Calculated properties

Crystal, Space group, Case, Theory, Surface formation energy [J/m^2]
PdLaP(10-12) surface, "P6_3/mmc, No. 194", -, r2SCAN meta-GGA, 1.03
CoLaSi3(100) surface, "I4mm, No. 107", spin-paired calculation, r2SCAN meta-GGA, 1.26
LiAuSb, F-43m, (111) surface, r2SCAN meta-GGA, 0.59
hexagonal La2O3(01-12) surface, "P-3m1, No. 164", -, r2SCAN meta-GGA, 0.98
Tc2H(0001) surface, "P-3m1, No. 164", -, r2SCAN+rVV10, 2.27
paralaurionite (PbOHCl), -, (110) facet, r2SCAN+rVV10, 0.37
RaAuBi, P63/mmc, (11-20) surface, r2SCAN+rVV10, 0.71
CuLa3SiS7(10-12) surface, "P6_3, No. 173", -, r2SCAN meta-GGA, 0.74
Ru2La(0001) surface, "P6_3/mmc, No. 194", -, GGA-PBE, 1.27
TcLi3O5(001) surface, "C2/m, No. 12", -, r2SCAN+rVV10, 0.24
LaRu3B2, P6/mmm, (10-10) surface, GGA-PBE, 1.99
YIr2Si2, I4/mmm, (103) surface, r2SCAN meta-GGA, 1.87
FeDySi(001) surface, "P4/nmm, No. 129", -, r2SCAN meta-GGA, 0.84
AlAgGeSe4(101) surface, "I-4, No. 82", -, r2SCAN+rVV10, 0.59
Cs2PdPt, Amm2, (001) surface, r2SCAN+rVV10, 0.23
TlLiO2(10-17) surface, "R-3m, No. 166", -, r2SCAN+rVV10, 0.77
ZnHgSeS(11-20) surface, "P3m1, No. 156", -, r2SCAN+rVV10, 0.39
YH3(10-10) surface, "P6_3/mmc, No. 194", -, r2SCAN+rVV10, 0.90
L21 SnZrNi2(111) surface, -, spin-paired calculation, GGA-PBE, 1.57
Ra3ScPo2S3, P63/mcm, (10-11) surface, r2SCAN+rVV10, 0.63
CuPdH(101) surface, "P4/mmm, No. 123", -, r2SCAN+rVV10, 1.12
γ-VH2, Fm-3m, (111) surface, r2SCAN+rVV10, 1.44
Rh2ScCa(110) surface, "Fm-3m, No. 225", -, GGA-PBE, 1.13
PtNiGe(10-11) surface, "P-62m, No. 189", spin-paired calculation, r2SCAN meta-GGA, 1.45